{"formula": "AlAs2Ga2P", "sg": "P3m1, no. 156", "xc": "GFN1-xTB (tight binding)", "bulk modulus B [GPa]": 61}
{"formula": "CuGdOSe", "sg": "P4/nmm, no. 129", "xc": "GGA-PBEsol", "bulk modulus B [GPa]": 90}
{"formula": "HgAt2", "sg": "I-42d", "xc": "HSE", "bulk modulus B [GPa]": 5}
{"formula": "AgRhRu6", "sg": "P2/m, no. 10", "xc": "GGA-PBEsol", "bulk modulus B [GPa]": 289}
{"formula": "Cr3Fe5", "sg": "Cmmm, no. 65", "xc": "MEAM (force field)", "bulk modulus B [GPa]": 177}
{"formula": "ScLiAlSn", "sg": "Pmmm", "case": "on the lattice of ScAgAlSn", "xc": "HSE", "bulk modulus B [GPa]": 59}
{"formula": "AgAu3Cr2Ni2", "sg": "Fmmm, no. 69", "case": "same cell size and shape as Cr2Pd2AgAu3", "xc": "MACE-MPA-0 (machine-learned potential)", "bulk modulus B [GPa]": 86}
{"formula": "In3IrMg", "sg": "Pm-3m, no. 221", "xc": "PET-OMat-S (machine-learned potential)", "bulk modulus B [GPa]": 57}
{"formula": "FeIr3Ta4", "sg": "I4/mmm, no. 139", "case": "same cell size and shape as Hf4FeIr3", "xc": "GGA-PBEsol", "remark": "doubtful: a control may not isolate what it is meant to, or may not be quite as described", "bulk modulus B [GPa]": 141}
{"formula": "Ca2CdZnSe4", "sg": "I-42m", "xc": "PET-OMat-S (machine-learned potential)", "bulk modulus B [GPa]": 39}
{"formula": "Al2SbBi", "sg": "P-4m2", "xc": "DFT-LDA", "bulk modulus B [GPa]": 51}
{"formula": "Se8Ti3Zr", "sg": "R-3m, no. 166", "xc": "HSE06+D3(BJ)", "bulk modulus B [GPa]": 44}